a-InGaZnO₄ (cooling rate 3 K/ps), O atom (bonded to 3 In and 1 Ga; 2.59 Å from the defect) at an O vacancy holding one H (charge -1; as H on metal; the missing O was bonded to 2 In and 1 Zn; nearest metals Zn at 1.4 Å, Ga at 1.5 Å, In at 2.4 Å, Zn at 2.9 Å and Zn at 3.5 Å); HSE06 on r2SCAN geometries (remark: such values missed their lab check; a learned potential made the glass; metals trap two of the electrons, and in HSE06 such forms are almost never as stable as charge +1); quadrupole coupling C_Q of ¹⁷O: -2.26 MHz
Al-substituted rutile TiO₂ (8-f.u. supercell, 2 Al_Ti, 1 oxygen vacancy), lowest arrangement found, (110) film at -1% biaxial strain, space group Cm, the ideal rutile cell's axes a ≤ b, single domain at 0 K and fixed strain; PBEsol (remark: the same calculation in r2SCAN+rVV10 missed its lab check; the cell is polar, so this may be a frozen ferroelectric's response; r2SCAN+rVV10 missed a lab check of how strain shifts anatase's soft mode; undoped rutile TiO2 comes out much too soft); polarization induced by 1 MV/cm (normal to the film, in the softer sense): 2.26 μC/cm²; energy density stored at 1 MV/cm (normal to the film, in the softer sense): 1.13 J/cm³